Computed values

compound  symmetry  system  method  total energy per atom referenced to zero strain [meV/atom]  average in-plane normal stress (+ tensile, − compressive) [GPa]
Hf7CN6  R-3m  -1% equibiaxial strain in (0001)  PET-OMat-S (machine-learned potential)  3.287  -4.490
ideal β-cristobalite silicon dioxide  -  +0.5% equibiaxial strain in (111)  non-SCC DFTB (tight binding)  0.745  1.470